Simulation summary

- Re3WS4Se4, sheet: PBE DOS within ~0.2 eV of E_F 0.335 states/eV per atom
- Sc3LaN (Pm-3m, No. 221): rSCAN DOS within ~0.2 eV of E_F 1.355 states/eV per atom
- AgInOS (P3m1, No. 156): PBE+D3(BJ) DOS within ~0.2 eV of E_F 0.406 states/eV per atom
- Zr2NTe (Pmm2, No. 25): LDA DOS within ~0.2 eV of E_F 0.569 states/eV per atom
- TaSi2C2Sn (P3m1, No. 156): rev-vdW-DF2 DOS within ~0.2 eV of E_F 0.559 states/eV per atom
- lithium monoboride (P63/mmc, No. 194), applied [0001]–[1-100] shear of +6.75%: SCAN DOS within ~0.2 eV of E_F 0.134 states/eV per atom, E(ε) − E(0) 1.200 meV/atom, shear stress 0.512 GPa
- Ag3Zn (Pm-3m): LAK DOS within ~0.2 eV of E_F 0.272 states/eV per atom, average electron speed at the Fermi level 12.92 10⁵ m/s
- Ru2CoNi (P2/m), on the lattice of Fe2CoNi: PBEsol DOS within ~0.2 eV of E_F 1.123 states/eV per atom, average electron speed at the Fermi level 3.845 10⁵ m/s, electron spin polarization in an energy window around E_F -6.54 %, maximum local spin moment 0.721 μB
- zirconium(III) nitride (P63/mmc, No. 194), -1% isotropic strain within the (0001) plane: LDA DOS within ~0.2 eV of E_F 0.282 states/eV per atom
- LiMg (P4/mmm, No. 123): PBE DOS within ~0.2 eV of E_F 0.413 states/eV per atom, directionally averaged bare plasma frequency 6.991 eV, unscreened plasma energy in the basal plane 7.039 eV, ħω_p,c 6.894 eV, bulk resistivity × MFP, directional mean 9.867 10⁻¹⁶ Ω m², resistivity–mean free path product in the basal plane 9.726 10⁻¹⁶ Ω m²
- CoTa2 (Fm-3m): SCAN DOS within ~0.2 eV of E_F 0.777 states/eV per atom, average electron speed at the Fermi level 3.888 10⁵ m/s, electron spin polarization in an energy window around E_F 41.76 %, maximum local spin moment 0.982 μB
- Sn2Si3 (Imm2, No. 44), +1% isotropic strain within the (100) plane: r²SCAN DOS within ~0.2 eV of E_F 0.034 states/eV per atom
- HfMoS2Te2 (P3m1, No. 156), +1.6% isotropic strain within the (0001) plane: SCAN DOS within ~0.2 eV of E_F 0.294 states/eV per atom
- VOS (Pmn21), on the lattice of TaOS: PBEsol DOS within ~0.2 eV of E_F 0.370 states/eV per atom, electron spin polarization in an energy window around E_F 80.56 %
- HfNbC2 (P4/mmm, No. 123): PBE DOS within ~0.2 eV of E_F 0.303 states/eV per atom, average electron speed at the Fermi level 6.949 10⁵ m/s, Hill shear modulus 201.9 GPa, polycrystalline Young's modulus (Hill) 485.1 GPa, elastic stiffness c11 524.3 GPa, elastic stiffness c12 169.9 GPa
- TaPtS4 (P2/m): r2SCAN+D3(BJ) DOS within ~0.2 eV of E_F 0.530 states/eV per atom
- NbMoTe4, sheet: PBEsol DOS within ~0.2 eV of E_F 0.756 states/eV per atom
- Si2CGe (P3m1, No. 156): LDA DOS within ~0.2 eV of E_F 0.162 states/eV per atom, average electron speed at the Fermi level 4.660 10⁵ m/s
- CoFe (Cmmm, No. 65), under uniaxial strain of +1% in the [001] direction: SCAN DOS within ~0.2 eV of E_F 0.482 states/eV per atom, average electron speed at the Fermi level 5.720 10⁵ m/s, electron spin polarization in an energy window around E_F -43.61 %, maximum local spin moment 2.784 μB, E(ε) − E(0) 0.718 meV/atom, axial stress under uniaxial loading (tensile positive) 3.124 GPa [measured: unstrained Fe0.5Co0.5 (alloy): ordered moment 2.9 μB (for Fe, neutron diffraction)]
- AgCuIn4 (I422, No. 97): WC (remark: doubtful: the k-mesh, or the interpolation on it, may be too coarse) DOS within ~0.2 eV of E_F 0.388 states/eV per atom
- Zr5CN4 (R-3m, No. 166), under 6 GPa: LDA DOS within ~0.2 eV of E_F 0.316 states/eV per atom
- CoCrS2Br2, sheet: PBEsol (remark: doubtful) DOS within ~0.2 eV of E_F 0.224 states/eV per atom, electron spin polarization in an energy window around E_F 25.45 %
- WCrSb2Cl2 (P-6m2, No. 187): rev-vdW-DF2 DOS within ~0.2 eV of E_F 0.884 states/eV per atom, electron spin polarization in an energy window around E_F 51.39 %, maximum local spin moment 3.596 μB
- InBNSb (Cm, No. 8): PBE DOS within ~0.2 eV of E_F 0.432 states/eV per atom, average electron speed at the Fermi level 5.494 10⁵ m/s
- NbTaSiGe (Pmm2, No. 25), under 10 GPa: LDA DOS within ~0.2 eV of E_F 0.363 states/eV per atom
- WC-type niobium(III) nitride, +0.75% isotropic strain within the (0001) plane: PBEsol DOS within ~0.2 eV of E_F 0.124 states/eV per atom, E(ε) − E(0) 2.665 meV/atom, average in-plane stress (σ_xx + σ_yy)/2 (tensile > 0) 5.602 GPa
- Li3Pd (I4/mmm, No. 139), lattice fixed to that of Li3In: PBEsol DOS within ~0.2 eV of E_F 0.317 states/eV per atom, average electron speed at the Fermi level 6.437 10⁵ m/s, elastic stiffness c11 15.34 GPa, elastic stiffness c12 17.16 GPa, elastic stiffness c13 8.41 GPa, elastic stiffness c33 21.36 GPa
- Ge2SbGaTe5 (P3m1), -4.5% biaxial strain in the (0001) plane, other dimensions held: LDA (remark: doubtful) DOS within ~0.2 eV of E_F 0.344 states/eV per atom
- Pt4SiGe3 (Pm): PW91 DOS within ~0.2 eV of E_F 0.243 states/eV per atom
- NaBiTe2 (P4/mmm, No. 123): PBE (remark: doubtful) DOS within ~0.2 eV of E_F 0.261 states/eV per atom
- HfMoN2 (P-3m1, No. 164), (10-10) in-plane biaxial strain of +1.6%, no out-of-plane cell relaxation: PBE (remark: doubtful: the k-mesh, or the interpolation on it, may be too coarse) DOS within ~0.2 eV of E_F 0.288 states/eV per atom, average electron speed at the Fermi level 3.317 10⁵ m/s
- La2PbSnO6 (P4/mmm, No. 123): vdW-DF-C09 (remark: doubtful: the average over energy may be far from the value at the Fermi level itself, and can even change the other way) DOS within ~0.2 eV of E_F 1.553 states/eV per atom